Relaxed structures from a DFT study of a Si vacancy near the interface of Al2O3 on Si(001)

They can include metastable forms and reference structures, such as a clean host or a free molecule. Learned potentials proposed many of the starting structures, and made any amorphous part.

A periodic cell (Al54H4O93Si103), relaxed in r2SCAN:
254
Lattice="10.8885 0 0 0 10.8885 0 0.0498 0.3116 31.9149" pbc="T T T"
O 1.56 4.321 0.003
O 4.125 7.363 0.129
Si 8.295 8.812 0.448
Si 0.341 5.332 0.516
Si 5.144 6.114 0.507
Si 2.652 3.277 0.708
Si 3.174 8.555 0.758
Si 10.56 0.851 0.852
Si 6.919 7.193 1.702
Si 1.482 7.106 1.815
Si 6.175 0.874 1.868
Si 1.526 1.651 2.009
Si 9.82 4.178 1.996
Si 4.157 4.484 1.969
Si 9.654 9.87 1.992
Si 4.472 9.986 2.172
Si 8.234 5.629 3.044
Si 5.433 2.839 3.113
Si 0.096 8.377 3.237
Si 8.054 0.162 3.25
Si 2.722 5.728 3.321
Si 2.825 0.221 3.364
Si 0.121 2.866 3.446
Si 5.61 8.34 3.357
Si 6.871 4.229 4.447
Si 9.585 6.975 4.539
Si 9.486 1.515 4.617
Si 4.151 7.021 4.645
Si 1.428 9.718 4.637
Si 4.133 1.624 4.687
Si 1.445 4.322 4.72
Si 6.905 9.677 4.752
Si 8.199 2.946 5.946
Si 5.514 5.578 5.896
Si 5.501 0.209 6.011
Si 10.896 0.164 5.955
Si 0.034 5.665 5.994
Si 8.27 8.293 6.018
Si 2.8 8.379 6.003
Si 2.78 2.937 6.059
Si 1.373 1.532 7.334
Si 9.567 4.278 7.335
Si 6.855 6.932 7.318
Si 6.872 1.572 7.351
Si 4.176 4.287 7.35
Si 1.428 7.012 7.35
Si 4.137 9.731 7.369
Si 9.613 9.686 7.359
Si 2.742 0.176 8.705
Si 8.241 0.177 8.69
Si 0.026 2.895 8.699
Si 5.502 2.92 8.71
Si 2.797 5.633 8.694
Si 8.215 5.615 8.711
Si 5.503 8.327 8.683
Si 0.079 8.36 8.723
Si 4.123 1.543 10.027
Si 1.416 4.259 10.029
Si 9.58 7.007 10.047
Si 6.878 9.691 10.038
Si 9.577 1.529 10.096
Si 6.868 4.256 10.081
Si 4.151 6.976 10.079
Si 1.409 9.707 10.108
Si 5.521 0.199 11.357
Si 2.753 2.873 11.387
Si 0.054 5.638 11.369
Si 5.547 5.636 11.447
Si 2.775 8.322 11.433
Si 8.225 8.344 11.437
Si 0.038 0.164 11.483
Si 8.185 2.876 11.451
Si 4.172 4.197 12.694
Si 9.554 4.311 12.711
Si 4.194 9.713 12.683
Si 1.416 1.54 12.813
Si 6.832 1.498 12.836
Si 1.39 6.954 12.785
Si 6.916 6.987 12.856
Si 9.532 9.698 12.857
Si 2.83 5.537 14.008
Si 10.854 2.959 14.059
Si 5.539 8.439 14.105
Si 2.86 11.008 14.073
Si 5.452 2.876 14.168
Si 8.281 5.587 14.231
Si 10.885 8.29 14.174
Si 8.155 0.16 14.276
Si 4.155 6.99 15.261
Si 1.455 4.204 15.363
Si 1.442 9.683 15.381
Si 9.506 1.672 15.518
Si 6.832 4.207 15.536
Si 4.109 1.486 15.57
Si 9.606 6.951 15.692
Si 6.781 9.689 15.721
Si 0.464 0.618 16.417
Si 2.162 2.295 16.57
Si 5.691 5.917 16.642
Si 2.675 8.142 16.627
Si 0.524 5.806 16.759
Si 7.961 2.736 17.036
Si 7.983 8.106 17.038
Si 5.605 0.432 17.09
O 1.58 7.015 17.18
O 6.857 6.912 17.296
O 6.979 1.386 17.507
H 4.887 5.379 17.756
O 3.605 8.725 17.801
H 0.156 0.351 17.854
O 2.171 2.358 18.236
O 0.429 5.027 18.2
O 8.529 8.752 18.412
O 8.299 3.354 18.467
O 5.213 0.361 18.727
Al 1.626 0.84 19.281
Al 1.067 3.616 19.256
O 1.508 10.017 19.281
Al 7.043 0.882 19.398
Al 3.752 8.263 19.457
O 8.804 0.609 19.607
O 2.512 4.669 19.572
O 5.457 7.622 19.587
Al 1.176 6.051 19.722
O 0.376 2.034 19.752
O 5.446 4.697 19.8
O 7.939 5.621 19.84
Al 8.668 9.642 19.946
Al 6.278 6.16 20.01
O 2.269 7.465 19.997
Al 7.636 3.778 20.13
O 10.703 7.213 20.073
O 6.595 2.287 20.304
O 6.922 10.17 20.322
Al 0.877 8.771 20.358
Al 4.471 11.076 20.414
O 2.928 1.032 20.482
Al 3.926 4.426 20.54
O 0.295 4.69 20.568
Al 9.838 1.584 20.663
Al 9.127 6.654 20.679
O 4.306 9.384 20.713
O 10.199 9.642 20.822
Al 6.053 8.705 20.973
O 9.076 3.132 21.146
O 8.093 8.12 21.087
O 4.165 3.03 21.577
O 6.127 6.615 21.77
O 5.244 0.718 21.931
Al 2.865 1.898 22.026
Al 5.868 2.486 22.048
O 6.941 4.049 22.038
O 3.43 5.489 21.979
O 10.553 0.927 22.139
Al 10.422 4.496 22.119
O 1.398 9.155 22.12
O 9.073 5.712 22.209
O 1.574 3.126 22.337
Al 10.68 9.999 22.546
Al 4.674 6.453 22.737
O 6.252 9.122 22.745
O 7.385 1.663 22.903
Al 2.184 4.665 22.949
Al 8.209 8.427 22.904
Al 6.704 10.919 22.933
Al 8.347 3.113 22.951
O 0.731 5.627 23.041
Al 7.231 5.562 23.084
O 9.998 8.263 23.173
O 2.153 0.908 23.271
O 3.993 7.931 23.279
O 8.396 10.198 23.286
Al 0.497 1.934 23.419
O 10.101 3.242 23.405
Al 2.43 8.721 23.438
O 5.244 2.7 23.915
O 5.497 5.538 23.964
Al 10.913 6.983 23.969
O 7.663 7.119 23.973
O 7.96 4.329 24.292
Al 4.979 9.162 24.28
O 10.898 10.604 24.31
O 2.968 4.146 24.425
O 5.744 10.803 24.504
O 1.468 7.813 24.635
Al 4.743 4.178 24.675
O 3.198 9.78 24.665
Al 9.231 10.398 24.857
Al 2.025 0.375 25.013
Al 4.994 1.381 25.028
O 0.976 2.058 25.217
O 10.252 6.153 25.373
O 3.365 1.534 25.621
Al 8.874 5.039 25.578
O 5.712 8.246 25.642
Al 7.401 7.626 25.669
O 8.559 8.994 25.728
Al 2.28 3.108 25.805
O 8.635 0.601 26.111
Al 1.957 8.379 26.285
O 5.847 1.994 26.463
O 4.507 4.325 26.453
O 7.731 6.042 26.472
O 1.472 10.17 26.512
O 1.829 4.893 26.594
O 9.883 4.21 26.79
O 3.452 7.392 26.75
Al 0.25 5.713 26.943
Al 7.347 1.32 27.01
Al 3.405 5.664 27.038
O 0.751 7.485 27.301
Al 5.186 8.042 27.403
Al 8.206 9.675 27.378
Al 4.724 2.838 27.602
O 2.702 2.862 27.648
O 7.237 8.209 27.703
Al 0.39 10.789 27.767
Al 9.64 2.937 27.925
O 7.939 2.62 27.989
O 9.901 9.677 28.003
O 6.998 10.849 28.066
O 10.664 1.525 28.202
Al 7.585 6.48 28.219
O 5.653 6.464 28.25
O 4.625 9.359 28.318
O 4.38 1.298 28.576
Al 10.581 8.089 28.624
O 0.444 5.136 28.704
O 9.367 6.824 28.671
Al 1.908 4.189 28.761
O 3.321 5.248 28.813
Al 2.692 1.52 28.875
O 5.568 3.699 28.944
Al 5.388 10.729 28.962
O 1.676 10.991 29.061
O 7.912 5.033 29.363
Al 4.999 5.329 29.417
Al 7.256 3.366 29.487
O 9.825 3.364 29.697
Al 9.761 5.291 29.684
O 1.711 2.721 29.834
Al 0.08 2.051 29.979
O 0.459 8.683 30.013
Al 1.207 10.087 30.556
O 7.301 2.156 30.726
O 5.527 11.038 30.662
O 5.449 5.643 31.032
O 0.131 0.669 31.114
O 10.307 5.939 31.194
H 8.997 8.279 31.334
Si 6.73 0.835 31.48
H 3.482 2.906 31.551
O 2.509 9.851 31.618
O 7.817 10.475 31.572

A periodic cell (Al54H4O93Si103, charge -1, net moment 1 μB), relaxed in r2SCAN:
254
Lattice="10.8885 0 0 0 10.8885 0 0.0498 0.3116 31.9149" pbc="T T T"
O 4.089 7.387 0.085
Si 7.975 9.127 0.392
Si 0.35 5.299 0.515
Si 5.14 6.172 0.493
Si 2.688 3.304 0.697
Si 3.143 8.56 0.766
O 9.685 2.42 0.871
Si 10.564 0.979 0.95
Si 6.934 7.232 1.654
Si 9.887 3.889 1.832
Si 1.452 7.106 1.802
Si 6.166 0.911 1.898
Si 9.548 9.937 1.896
Si 4.167 4.53 1.968
Si 1.592 1.683 2.05
Si 4.483 9.97 2.161
Si 8.259 5.519 2.905
Si 5.417 2.872 3.127
Si 0.035 8.425 3.145
Si 8.047 0.204 3.279
Si 2.721 5.763 3.32
Si 5.636 8.337 3.349
Si 2.844 0.204 3.367
Si 0.193 2.896 3.521
Si 6.884 4.244 4.426
Si 9.572 6.941 4.434
Si 9.509 1.541 4.638
Si 4.164 7.039 4.643
Si 1.394 9.714 4.599
Si 4.132 1.628 4.69
Si 1.48 4.369 4.757
Si 6.911 9.683 4.753
Si 8.202 2.97 5.945
Si 5.53 5.586 5.885
Si 0.015 0.165 5.956
Si 5.509 0.218 6.009
Si 0.031 5.708 5.973
Si 8.285 8.267 5.969
Si 2.79 8.396 5.979
Si 2.794 2.951 6.071
Si 1.379 1.543 7.335
Si 6.882 1.583 7.349
Si 9.575 4.307 7.324
Si 6.866 6.942 7.306
Si 1.431 7.032 7.345
Si 9.617 9.669 7.337
Si 4.198 4.294 7.352
Si 4.13 9.744 7.357
Si 2.749 0.191 8.704
Si 8.253 0.175 8.671
Si 0.032 2.914 8.686
Si 5.519 2.93 8.711
Si 2.805 5.645 8.678
Si 8.223 5.633 8.706
Si 5.508 8.339 8.664
Si 0.089 8.375 8.72
Si 4.134 1.555 10.028
Si 1.427 4.27 10.023
Si 9.59 7.021 10.045
Si 6.886 9.699 10.026
Si 9.587 1.537 10.082
Si 6.881 4.268 10.078
Si 4.16 6.987 10.066
Si 1.418 9.723 10.108
Si 5.536 0.208 11.345
Si 2.76 2.884 11.379
Si 8.197 2.884 11.436
Si 0.068 5.65 11.357
Si 5.558 5.649 11.433
Si 2.786 8.332 11.419
Si 8.233 8.357 11.426
Si 0.051 0.184 11.474
Si 4.183 4.209 12.684
Si 9.565 4.321 12.697
Si 4.21 9.72 12.671
Si 6.844 1.51 12.828
Si 1.429 1.554 12.813
Si 1.403 6.965 12.776
Si 6.928 6.997 12.848
Si 9.543 9.714 12.847
Si 10.866 2.974 14.041
Si 2.841 5.549 13.991
Si 5.552 8.446 14.09
Si 2.878 11.019 14.052
Si 5.466 2.885 14.155
Si 8.295 5.599 14.212
Si 10.899 8.303 14.155
Si 8.167 0.178 14.264
Si 1.467 4.214 15.349
Si 4.172 6.995 15.251
Si 1.467 9.687 15.364
Si 9.521 1.687 15.507
Si 6.851 4.216 15.523
Si 4.12 1.497 15.558
Si 9.621 6.964 15.677
Si 6.795 9.7 15.705
Si 0.487 0.626 16.391
Si 2.168 2.304 16.544
Si 5.715 5.929 16.629
Si 2.692 8.144 16.614
Si 0.539 5.818 16.741
Si 7.978 2.744 17.021
Si 7.997 8.118 17.023
Si 5.621 0.441 17.066
O 1.597 7.022 17.187
O 6.868 6.929 17.305
O 6.995 1.393 17.505
H 4.918 5.386 17.748
H 0.183 0.362 17.835
O 3.606 8.728 17.804
O 2.156 2.373 18.221
O 0.439 5.042 18.193
O 8.538 8.759 18.409
O 8.311 3.348 18.466
O 5.232 0.367 18.717
Al 1.065 3.618 19.239
Al 1.626 0.845 19.252
O 1.507 10.021 19.303
Al 7.051 0.889 19.379
Al 3.745 8.267 19.456
O 8.813 0.61 19.612
O 2.507 4.667 19.59
O 5.449 7.615 19.614
Al 1.172 6.053 19.706
O 0.388 2.035 19.774
O 5.438 4.692 19.815
O 7.937 5.612 19.844
Al 8.676 9.645 19.94
Al 6.276 6.151 20.018
O 2.267 7.465 20.008
Al 7.648 3.768 20.121
O 10.701 7.218 20.076
O 6.601 2.284 20.304
O 6.932 10.178 20.325
Al 4.479 0.202 20.392
Al 0.876 8.77 20.367
O 2.934 1.045 20.461
Al 3.92 4.421 20.552
O 0.282 4.694 20.559
Al 9.847 1.577 20.673
Al 9.126 6.651 20.671
O 4.307 9.399 20.703
O 10.197 9.643 20.841
Al 6.05 8.724 20.96
O 8.092 8.116 21.083
O 9.08 3.127 21.153
O 4.166 3.027 21.595
O 6.14 6.586 21.79
O 5.241 0.717 21.928
Al 2.861 1.888 22.015
Al 5.872 2.48 22.046
O 6.945 4.037 22.049
O 3.433 5.482 22
Al 10.418 4.501 22.11
O 1.394 9.139 22.138
O 10.537 0.926 22.171
O 9.072 5.716 22.21
O 1.581 3.129 22.346
Al 10.681 9.992 22.564
Al 4.684 6.442 22.748
O 6.25 9.115 22.741
O 7.384 1.656 22.903
Al 8.213 8.424 22.894
Al 6.702 10.914 22.929
Al 8.349 3.105 22.956
Al 2.188 4.661 22.969
O 0.733 5.623 23.047
Al 7.235 5.557 23.081
O 9.998 8.254 23.186
O 2.139 0.903 23.264
O 3.995 7.921 23.285
O 8.398 10.188 23.295
Al 0.502 1.957 23.417
O 10.104 3.257 23.407
Al 2.426 8.699 23.451
O 5.245 2.688 23.938
O 5.498 5.533 23.989
Al 10.916 6.977 23.975
O 7.672 7.123 23.978
O 7.964 4.332 24.296
Al 4.974 9.154 24.28
O 10.915 10.564 24.34
O 2.964 4.146 24.458
O 5.736 10.792 24.5
Al 4.747 4.167 24.695
O 1.47 7.795 24.658
O 3.184 9.765 24.673
Al 9.222 10.438 24.868
Al 1.984 0.349 25.004
Al 4.97 1.359 25.032
O 0.964 2.056 25.219
O 10.267 6.157 25.392
O 3.338 1.496 25.609
Al 8.884 5.042 25.574
O 5.705 8.232 25.646
Al 7.394 7.629 25.66
Al 2.294 3.067 25.818
O 8.501 9.055 25.771
O 8.67 0.777 25.984
Al 1.953 8.367 26.309
O 5.803 1.934 26.495
O 4.525 4.29 26.477
O 7.742 6.051 26.47
O 1.475 10.156 26.554
O 1.843 4.856 26.669
O 9.883 4.208 26.787
O 3.445 7.365 26.762
Al 7.356 1.307 26.952
Al 0.254 5.708 26.968
Al 3.448 5.638 27.073
O 0.751 7.483 27.346
Al 5.17 8.011 27.4
Al 8.187 9.586 27.46
O 2.743 2.811 27.662
Al 4.731 2.802 27.654
O 7.201 8.162 27.757
Al 0.385 10.771 27.801
Al 9.61 2.904 27.875
O 7.912 2.598 27.971
O 9.887 9.66 28.019
O 7.029 10.827 28.013
O 10.642 1.509 28.195
O 5.617 6.405 28.218
Al 7.566 6.435 28.226
O 4.624 9.358 28.277
O 4.392 1.267 28.686
Al 1.902 4.187 28.725
O 0.432 5.136 28.721
O 9.35 6.814 28.684
Al 10.574 8.075 28.676
O 3.335 5.21 28.838
Al 2.692 1.508 28.929
O 5.587 3.652 28.995
Al 5.427 10.689 28.951
O 1.623 11.013 29.137
O 7.888 5.002 29.369
Al 5.013 5.289 29.44
Al 7.293 3.294 29.518
O 9.774 3.357 29.653
Al 9.742 5.273 29.687
O 1.684 2.738 29.817
Al 0.054 2.082 29.954
O 0.383 8.746 30.071
Al 1.117 10.148 30.65
O 5.737 10.812 30.645
O 7.352 2.012 30.714
O 5.463 5.675 31.032
H 8.632 8.807 31.089
O 0.054 0.815 31.2
O 10.292 5.905 31.198
H 3.508 2.909 31.542
Si 6.807 0.709 31.565
O 2.448 9.898 31.67
O 1.649 4.643 31.875

A periodic cell (Al54H4O93Si103, charge -2), relaxed in r2SCAN:
254
Lattice="10.8885 0 0 0 10.8885 0 0.0498 0.3116 31.9149" pbc="T T T"
O 4.169 7.162 0.076
Si 6.392 10.65 0.313
Si 2.634 3.295 0.629
Si 0.15 5.28 0.551
Si 5.181 5.953 0.553
Si 3.213 8.373 0.637
Si 7.911 8.794 0.614
Si 10.716 0.363 0.68
Si 7.925 1.82 0.685
Si 1.475 7.017 1.73
Si 9.458 3.917 1.802
Si 6.925 7.017 1.794
Si 4.546 9.89 1.842
Si 1.458 1.635 1.862
Si 9.621 9.669 1.946
Si 4.152 4.413 2.006
Si 5.712 2.847 2.904
Si 8.346 0.436 3.037
Si 2.98 0.277 3.113
Si 8.313 5.58 3.087
Si 0.17 8.323 3.173
Si 0.1 2.943 3.291
Si 2.773 5.769 3.273
Si 5.663 8.409 3.265
Si 6.868 4.268 4.435
Si 4.289 1.709 4.455
Si 9.634 6.988 4.501
Si 1.551 9.772 4.461
Si 7.027 9.88 4.482
Si 9.662 1.557 4.612
Si 1.459 4.349 4.601
Si 4.218 7.089 4.584
Si 0.173 0.198 5.89
Si 5.578 0.277 5.85
Si 2.868 2.959 5.881
Si 8.257 2.969 5.875
Si 0.086 5.685 5.942
Si 5.587 5.663 5.863
Si 2.854 8.438 5.914
Si 8.316 8.432 5.851
Si 4.216 4.324 7.244
Si 6.931 7.056 7.223
Si 1.503 1.588 7.256
Si 6.928 1.6 7.267
Si 9.614 4.306 7.277
Si 1.485 7.055 7.271
Si 9.692 9.739 7.253
Si 4.225 9.793 7.255
Si 2.843 0.226 8.635
Si 8.31 0.216 8.61
Si 0.102 2.928 8.621
Si 5.553 2.963 8.621
Si 2.854 5.669 8.617
Si 8.27 5.689 8.623
Si 0.127 8.398 8.645
Si 5.567 8.398 8.614
Si 4.197 1.59 9.98
Si 9.638 1.572 10.025
Si 1.474 4.3 9.969
Si 6.915 4.316 9.994
Si 4.211 7.022 10.001
Si 9.637 7.049 9.99
Si 6.944 9.743 9.983
Si 1.472 9.753 10.023
Si 5.587 0.243 11.317
Si 2.81 2.914 11.339
Si 0.104 5.67 11.317
Si 0.092 0.201 11.418
Si 8.234 2.927 11.377
Si 5.593 5.675 11.388
Si 2.826 8.362 11.366
Si 8.275 8.379 11.388
Si 4.244 9.751 12.635
Si 4.224 4.239 12.662
Si 9.597 4.346 12.666
Si 1.442 6.99 12.731
Si 1.46 1.577 12.765
Si 6.885 1.551 12.795
Si 6.96 7.019 12.811
Si 9.583 9.739 12.808
Si 2.908 0.161 14.032
Si 10.883 2.983 14.025
Si 2.867 5.568 13.978
Si 0.044 8.323 14.127
Si 5.575 8.464 14.07
Si 8.193 0.197 14.236
Si 5.502 2.913 14.152
Si 8.319 5.612 14.195
Si 4.201 7.009 15.243
Si 1.482 4.23 15.336
Si 1.499 9.709 15.337
Si 9.535 1.693 15.502
Si 6.89 4.227 15.54
Si 4.132 1.529 15.559
Si 9.64 6.989 15.646
Si 6.804 9.73 15.691
Si 0.503 0.633 16.375
Si 2.172 2.325 16.571
Si 5.735 5.936 16.637
Si 2.713 8.161 16.604
Si 0.545 5.835 16.727
Si 8.011 8.139 16.999
Si 5.605 0.461 17.095
Si 7.995 2.731 17.068
O 1.603 7.043 17.121
O 6.883 6.957 17.266
O 6.98 1.4 17.525
H 0.188 0.343 17.806
H 4.957 5.389 17.768
O 3.602 8.713 17.824
O 2.127 2.378 18.24
O 0.44 5.065 18.171
O 8.548 8.766 18.378
O 8.352 3.313 18.511
O 5.185 0.389 18.738
Al 1.566 0.845 19.277
Al 0.956 3.628 19.269
O 1.434 10.021 19.302
Al 7.004 0.854 19.434
Al 3.713 8.22 19.474
O 8.76 0.565 19.626
O 0.3 2.025 19.724
O 2.385 4.646 19.698
O 5.404 7.547 19.665
Al 1.097 6.041 19.771
O 5.284 4.685 19.855
O 7.878 5.536 19.911
O 2.211 7.455 20.007
Al 8.624 9.573 19.951
Al 6.212 6.073 20.126
O 10.65 7.21 20.114
Al 7.691 3.707 20.2
O 6.578 2.279 20.329
O 6.891 10.105 20.301
Al 4.388 0.208 20.432
Al 0.819 8.767 20.386
O 2.834 1.04 20.521
O 0.063 4.713 20.509
Al 9.809 1.515 20.681
Al 3.812 4.389 20.651
O 4.255 9.392 20.683
Al 9.128 6.516 20.758
O 10.128 9.593 20.845
Al 5.989 8.693 20.973
O 8.06 8.027 21.104
O 9.079 3.051 21.234
O 4.076 2.976 21.681
O 5.239 0.686 21.914
O 6.105 6.524 21.864
O 10.541 0.852 22.112
Al 2.646 1.944 22.053
Al 5.818 2.465 22.11
O 6.922 3.994 22.094
O 3.386 5.467 22.076
O 1.443 3.25 22.215
Al 10.498 4.307 22.173
O 1.323 9.152 22.158
O 9.073 5.597 22.304
Al 10.558 9.944 22.573
O 6.17 9.081 22.739
Al 4.652 6.399 22.827
O 7.355 1.608 22.928
Al 8.155 8.359 22.914
Al 6.644 10.877 22.921
Al 8.315 3.059 23.037
Al 2.155 4.629 23.05
O 0.695 5.575 23.08
Al 7.204 5.501 23.162
O 9.945 8.219 23.225
O 3.943 7.89 23.286
O 8.315 10.136 23.254
O 2.011 0.964 23.353
Al 2.379 8.672 23.443
O 10.065 3.076 23.527
Al 0.259 1.613 23.689
O 5.299 2.697 24.01
Al 10.84 6.903 24.009
O 7.605 7.097 24.027
O 5.457 5.486 24.06
Al 4.927 9.14 24.284
O 10.644 10.736 24.299
O 7.928 4.274 24.37
O 2.936 3.986 24.463
O 5.739 10.767 24.519
O 1.417 7.768 24.633
O 3.183 9.778 24.598
Al 4.694 4.138 24.8
Al 8.998 10.496 24.881
Al 2.142 0.357 25.1
Al 5.069 1.367 25.108
O 0.962 1.901 25.435
O 10.195 6.059 25.412
O 3.425 1.468 25.62
Al 8.807 4.996 25.675
Al 7.288 7.623 25.716
O 5.58 8.195 25.669
O 8.374 9.086 25.763
Al 2.243 3.047 25.943
O 8.54 0.822 26.05
Al 1.855 8.277 26.309
O 1.391 10.077 26.435
O 1.735 4.819 26.531
O 7.642 6.027 26.504
O 5.809 1.975 26.607
O 4.434 4.325 26.568
O 9.787 4.185 26.942
O 3.324 7.287 26.872
Al 0.22 5.597 27.011
Al 7.329 1.348 27.159
Al 3.212 5.525 27.226
O 0.637 7.399 27.248
Al 5.032 7.982 27.441
Al 8.13 9.588 27.482
O 2.792 2.739 27.662
Al 4.651 2.786 27.745
O 7.13 8.161 27.711
Al 0.351 10.802 27.731
O 9.861 9.643 27.977
Al 9.588 2.905 28.099
O 6.991 10.804 28.103
Al 7.481 6.471 28.25
O 7.881 2.553 28.289
O 5.538 6.446 28.333
O 4.591 9.361 28.335
O 10.496 1.418 28.402
Al 10.541 8.047 28.577
O 9.261 6.873 28.683
O 0.432 5.266 28.844
O 4.375 1.274 28.866
Al 2.629 1.561 28.945
O 1.751 10.929 28.876
O 5.517 3.691 29.04
O 3.182 5.178 29.052
Al 5.392 10.677 29.07
O 7.855 5.09 29.367
Al 4.92 5.301 29.508
Al 7.176 3.492 29.693
Al 9.66 5.361 29.706
O 9.859 3.458 29.776
Al 1.684 4.455 29.769
O 1.551 2.645 29.937
O 0.589 8.55 29.879
Al 10.749 1.95 30.231
Al 1.454 9.916 30.328
O 5.913 10.762 30.708
O 0.475 0.365 31.048
O 5.548 5.506 31.078
O 10.198 6.034 31.213
H 8.462 8.704 31.174
O 7.381 2.918 31.293
O 2.778 9.624 31.337
H 3.506 3.051 31.429
O 1.569 4.676 31.645
O 9.617 1.69 31.851
